Calculated properties

Ge4SeS3 in P-1, Rh on Ge's site, an ordered alloy, on the 2i site with 2 S + 1 Se neighbours at a mean 2.48 Å; HSE06 hybrid DFT; distance from the Rh atom to its nearest neighbour, S (charge -2) 2.33 Å; displacement of the Rh atom from the lattice site (charge -2) 0.96 Å; distance from the Rh atom to its nearest neighbour, S (charge -3) 2.31 Å; displacement of the Rh atom from the lattice site (charge -3) 1.02 Å